r²SCAN ΔSCF on r²SCAN+rVV10 geometries gives a surface Hf atom (bonded to 7 O and H; 2.0 Å below the adsorbate-free surface's top heavy atom) beside intact adsorbed trisilylamine on hydroxylated monoclinic HfO2(-111), with 2.3 terminal OH and 2.3 bridging OH per nm² (coverage 0.76 per nm²) (remark: its lab check passed, but had no case like this; its calibration, in a metal, may not carry over; less sure for a transition metal in a compound) a Hf 4f7/2 core ionization energy (relative to the vacuum level of the surface with no adsorbate, calibrated using one experimental peak) of 21.52 eV.